Simulation summary

With r2SCAN, we obtain for MgCu₂SiS₃Se [#8] a lattice constant a of 7.730 Å, a b of 7.720 Å and a lattice constant c of 6.440 Å.
With r2SCAN, we obtain for Ta₅Si₃ [#69] a lattice constant a of 9.231 Å, a b of 9.233 Å and a lattice constant c of 11.86 Å.
With r2SCAN, we obtain for Cd2Zn2S3Se [P2] a lattice constant a of 8.045 Å, a b of 5.690 Å and a lattice constant c of 9.009 Å.
With r2SCAN+D3(BJ), we obtain for vanadium on the Pt site (next to 6 Se) in PtSeTe [#12] (substituted fraction x = 1/12) a lattice constant a of 12.55 Å, a b of 3.889 Å, a lattice constant c of 12.41 Å, a mean distance between the dopant and its 6 nearest neighbours of 2.574 Å and a volume change per atom of 0.015 %.